Computed values

Mg2La4Ir5RhGa8 (space group I-42m) was studied in DFT-r2SCAN, where its atomic volume equals 19.6 Å³/atom. An isolated sheet of At (space group Cmce, No. 64) (2 layers) was studied in HSE12s, where its computed bandgap equals 1.36 eV. An O substitutional on F (O_F) (site 1 of 3) in CaCuF₅ (space group C2/c, No. 15) (10% O) was studied in DFT-r2SCAN (remark: not the ground state; doubtful), where its total spin magnetic moment of the cell equals 5 μB and its maximum spin magnetic moment on a single atom equals 1.224 μB. the (010) GaAl₂As₃ surface (space group Cmc2₁, No. 36) (10.4 Å film) was studied in DFT-PBEsol, where its computed bandgap equals 1.25 eV. Ta₃Nb₃Co₄Cu₂ (space group I4/mmm, No. 139) was studied in DFT-PBEsol, where its computed bandgap equals 0.00 eV. Within EAM (force field), Co₂Ni₇ (space group P-31m, No. 162) (remark: without LO-TO splitting) is found to have a highest phonon wavenumber at q = 0 (without LO–TO splitting) of 278 cm⁻¹. A Si substitutional on Al (Si_Al) in antiperovskite Sm₃AlC (1 in 8) was studied in DFT-HSE06, where its average DOS within approximately ±0.4 eV of the Fermi level equals 0.501 states/eV per atom, its spin polarization P close to the Fermi level equals 19.66 %, its total spin magnetic moment of the cell equals 122.7 μB and its maximum spin magnetic moment on a single atom equals 5.025 μB. Within DFT-PBEsol, a neutral Mg vacancy (V_Mg) in Mg₂GdNi₉ (space group R-3m, No. 166) (36-atom cell) is found to have an average outward breathing displacement of the defect's nearest neighbours of -0.014 Å and a displacement d_max of the most displaced host atom of 0.164 Å.